Formula & Symmetry & System & Method & Vacuum work function [eV] \\
\hline
Fe3Ni6Zn & P21/m & (100) surface & r2SCAN meta-GGA & 4.22 \\
rhombohedral Hf2Mn3Ni(10-17) & R-3m, No. 166 & - & r2SCAN meta-GGA & 3.70 \\
tetragonal LaMn2Ge2(112) & I4/mmm, No. 139 & - & r2SCAN meta-GGA & 3.97 \\
trigonal Sc2Ti4O9(11-23) & P-3c1, No. 165 & - & r2SCAN meta-GGA & 2.89 \\
triclinic Ti2Ta4Nb5(131) & P-1, No. 2 & - & r2SCAN meta-GGA & 3.60 \\
orthorhombic NbNiAs(112) & Pnma, No. 62 & spin-unpolarized & r2SCAN meta-GGA & 4.50 \\
orthorhombic ThTaB4(130) & Cmmm, No. 65 & - & r2SCAN+rVV10 & 4.09 \\
Zr4TaAl3 & I4/mcm & (111) surface & DFT (PBEsol) & 4.01 \\
triclinic MnFe4Ga(1-22) & P-1, No. 2 & - & r2SCAN meta-GGA & 4.62 \\
monoclinic Zr2CoSi2(31-1) & C2/m, No. 12 & - & r2SCAN+rVV10 & 4.14 \\
orthorhombic ZrCuSi(111) & Pnma, No. 62 & - & r2SCAN meta-GGA & 3.41 \\
rhombohedral Ti6N(01-12) & R-3, No. 148 & - & r2SCAN meta-GGA & 3.79 \\
Nb2InC MAX phase(10-12) & - & - & r2SCAN meta-GGA & 3.62 \\
perovskite-type LuRh3B(111) & - & - & r2SCAN meta-GGA & 4.68 \\
hexagonal Gd2Ni3Si(10-11) & P63/mmc, No. 194 & - & r2SCAN meta-GGA & 2.96 \\
orthorhombic HfGe(210) & Pnma, No. 62 & - & r2SCAN meta-GGA & 4.17 \\
monoclinic Hf2GaGe(10-1) & P21/m, No. 11 & - & r2SCAN meta-GGA & 4.68 \\
orthorhombic TiReB(111) & Cmcm, No. 63 & - & r2SCAN meta-GGA & 4.64 \\
tetragonal Cu9SbAs2S12(106) & I-42m, No. 121 & - & r2SCAN meta-GGA & 5.48 \\
hexagonal Cu2ZrSn(11-20) & P63/mmc, No. 194 & - & r2SCAN meta-GGA & 4.63 \\
orthorhombic Ir2Si(010) & Pnma, No. 62 & - & DFT-LDA & 5.40 \\
tetragonal Y2AsSe(110) & P4/mmm, No. 123 & - & r2SCAN meta-GGA & 2.83 \\
monoclinic TiNb2C2(10-1) & C2/c, No. 15 & - & r2SCAN meta-GGA & 3.84 \\
Mn3Co2RhAs3 & Amm2 & (120) surface & r2SCAN meta-GGA & 4.32 \\